Ag₂Al₂Cu₂HfZr (space group P4̄m2, No. 115) was studied in TM, where its mean density of states in a window of roughly ±0.2 eV centred on E_F equals 0.346 states/eV per atom.
AgBiZn (space group C2/m, No. 12) was studied in r2SCAN meta-GGA, where its mean density of states in a window of roughly ±0.2 eV centred on E_F equals 0.246 states/eV per atom.
Within AM05+SOC, Ta₃Ti (space group P4/mmm, No. 123) is found to have a mean density of states in a window of roughly ±0.2 eV centred on E_F of 1.653 states/eV per atom.
Cd₂Pt (space group Fm3̄m, No. 225) was studied in DFT (PBEsol), where its mean density of states in a window of roughly ±0.2 eV centred on E_F equals 0.309 states/eV per atom and its mean Fermi velocity ⟨v_F⟩ equals 10.48 10⁵ m/s.
Mo₂NiRh (space group P4/mmm, No. 123) was studied in HSE06 hybrid DFT, where its mean density of states in a window of roughly ±0.2 eV centred on E_F equals 0.575 states/eV per atom and its mean Fermi velocity ⟨v_F⟩ equals 4.478 10⁵ m/s.
AlH₆Ni (space group R3̄, No. 148) was studied in DFT-LDA, where its mean density of states in a window of roughly ±0.2 eV centred on E_F equals 0.135 states/eV per atom.
Within DFT-LDA, C₅Nb₂Si₂Ti (space group P3m1, No. 156) (using the ZrNb₂Si₂C₅ cell parameters) is found to have a mean density of states in a window of roughly ±0.2 eV centred on E_F of 0.392 states/eV per atom.
As₂Co₂K (space group I4/mmm, No. 139) was studied in HSE06 hybrid DFT, where its mean density of states in a window of roughly ±0.2 eV centred on E_F equals 0.228 states/eV per atom.
Within DFT (PBEsol), ordered Ti₀.₅Hf₀.₅Ga₃ (space group P4/mmm, No. 123) (using the ScHfGa₆ cell parameters) (remark: doubtful) is found to have a mean density of states in a window of roughly ±0.2 eV centred on E_F of 0.557 states/eV per atom.
Within optB88-vdW, CoO₂Pd delafossite (+1.6% biaxial strain in (101̄0), no Poisson relaxation) is found to have a mean density of states in a window of roughly ±0.2 eV centred on E_F of 0.222 states/eV per atom, a mean Fermi velocity ⟨v_F⟩ of 4.026 10⁵ m/s, an E_strained − E_unstrained of 8.926 meV per atom and a mean biaxial stress (tension positive) of 8.004 GPa.
InRu₃Sc₂ (space group Cmmm, No. 65) was studied in r2SCAN+SOC, where its mean density of states in a window of roughly ±0.2 eV centred on E_F equals 0.935 states/eV per atom.
Co₂GaZn (space group Fm3̄m, No. 225) was studied in r2SCAN meta-GGA, where its mean density of states in a window of roughly ±0.2 eV centred on E_F equals 0.434 states/eV per atom and its mean Fermi velocity ⟨v_F⟩ equals 4.768 10⁵ m/s.